r²SCAN gives a Pb atom occupying an Au lattice site in AuK₅O₂Te (P4/mmm, no. 123) (1 out of 4) a M_tot per cell of 1 μ_B and a highest spin moment of any atom of 0.069 μ_B.
GGA-PBEsol predicts that an atomically thin sheet of MoZrSe₄ has a calculated largest energy gap near the Fermi level of 0.282 eV and a calculated occupied-unoccupied gap of 0.282 eV.